Calculated properties

SevenNet-0 (machine-learned potential) run on Ga3InN4 in Pm-3m finished: formation enthalpy = 0.07 eV/atom
PBEsol run on CuCsCl2 in Cmcm finished: formation enthalpy = -1.23 eV/atom
MACE-MPA-0 (machine-learned potential) run on ScGa2BN4 in P-6m2 (remark: doubtful: it includes the strain energy of another functional's geometry) finished: formation enthalpy = 0.06 eV/atom
MACE-MPA-0+D3(BJ) (machine-learned potential) run on AlIn3O6 in R3 finished: formation enthalpy = -2.12 eV/atom
optB88-vdW run on NbTa4C5 in R-3m (remark: doubtful: it includes the strain energy of another functional's geometry) finished: formation enthalpy = -0.71 eV/atom
PET-OMat-S (machine-learned potential) run on NiS3 in Pmmm finished: formation enthalpy = 0.19 eV/atom
PBE run on InSc2YN4 in Cm (remark: doubtful: it includes the strain energy of another functional's geometry) finished: formation enthalpy = -1.26 eV/atom
PBE run on TaSi2CGe2 in Cm finished: formation enthalpy = 0.31 eV/atom